{"formula": "LiLa2FeO6", "sg": "R-3, No. 148", "case": "-0.75% uniaxial strain along [0001]", "xc": "hybrid DFT (HSE06)", "remark": "not the ground state", "strain averaged over the two transverse directions [%]": 0.222}